{"formula": "GeP", "case": "two-dimensional crystal, +2.25% biaxial strain in its plane", "xc": "r²SCAN+D3(BJ)", "theoretical band gap [eV]": 1.84}
{"formula": "Ba2SrTi3O9", "sg": "#65", "case": "+1% biaxial strain in the (001) plane", "xc": "revPBE", "theoretical band gap [eV]": 1.83}
{"formula": "cubic perovskite BaTiO3", "case": "-0.75% biaxial strain in the (110) plane", "xc": "GW (G0W0 from LDA)", "theoretical band gap [eV]": 3.12, "lab value": "unstrained BaTiO3 (Pm-3m): band gap 3.41 eV (thermal gap from high-temperature equilibrium conductivity (above 600 C), conductivity minimum vs PO2)"}
{"formula": "Zn3GeO4", "sg": "#160", "case": "+0.5% biaxial strain in the (0001) plane", "xc": "LAK", "theoretical band gap [eV]": 0.91}
{"formula": "ZrVN2", "sg": "#123", "xc": "LAK", "remark": "not the ground state", "theoretical band gap [eV]": 0.00}
{"formula": "AlBN2", "sg": "#187", "xc": "HSE06 hybrid DFT", "theoretical band gap [eV]": 3.63}
{"formula": "GaAl2Sb3", "sg": "#156", "case": "+2.4% biaxial strain in the (10-10) plane", "xc": "GW (G0W0 from PBE)", "theoretical band gap [eV]": 0.76}
{"formula": "Co2NiSi6", "sg": "P-3m1", "case": "-1% biaxial strain in the (0001) plane", "xc": "DFT (PBEsol)", "theoretical band gap [eV]": 0.00}